[r2SCAN shifted to the HSE06 gap] Be2K2MgSe4 (space group C2/m, #12): absorption threshold for vertical transitions at α = 1 μm⁻¹ = 3.84 eV, theoretical absorption onset relative to the band gap = 0.21 eV, absorption threshold for vertical transitions at α = 10 μm⁻¹ = 4.71 eV, direct-transition absorption coefficient α(589 nm) = 0.00 per μm, photovoltaic efficiency limit of a 0.5 μm film from direct optical transitions = 0.2 %
[r²SCAN] BaNiS4U (space group P-1, #2): energy above hull (E_hull) = 59 meV atom⁻¹, crystal binding energy relative to isolated atoms = 5.03 eV per atom, density = 5.70 g/cc, E_form (SOC) = -1.607 eV per atom
[r2SCAN+rVV10] Ba2Pt (space group R-3m): bulk modulus K = 16 GPa
[r²SCAN] Ca2NPdRu (space group P4/mmm, #123): ruthenium 4d occupation number per atom = 7.2, barycentre of the filled part of the Ru 4d band referenced to the Fermi energy = -2.10 eV, palladium 4d occupation number per atom = 9.7, barycentre of the filled part of the Pd 4d band referenced to the Fermi energy = -2.43 eV, nitrogen 2p occupation number per atom = 4.3, barycentre of the filled part of the N 2p band referenced to the Fermi energy = -4.58 eV
[r2SCAN+rVV10] CsEr2Ag3Te5 (space group Cmcm): Ag–Te nearest-neighbor distance = 2.75 angstrom, Er–Te nearest-neighbor distance = 3.04 angstrom, Cs–Te nearest-neighbor distance = 3.77 angstrom
[r²SCAN] InMg2Ni (space group P4/mmm, #123): reflectance trough wavelength = 530 nm, reflectivity at the dip = 62 %
[HSE06] AgCs3O8Se2 (space group P-3m1, #164): theoretical direct gap Eg^dir = 4.51 eV, theoretical energy gap including spin-orbit interaction = 4.37 eV
[r2SCAN+rVV10] C7H14O6 (space group C2, #5): carbon 2p occupation number per atom = 2.6, band center ε_2p − E_VBM of occupied C states = -5.27 eV, hydrogen 1s occupation number per atom = 0.6, band center ε_1s − E_VBM of occupied H states = -5.39 eV, oxygen 2p occupation number per atom = 4.7, band center ε_2p − E_VBM of occupied O states = -3.63 eV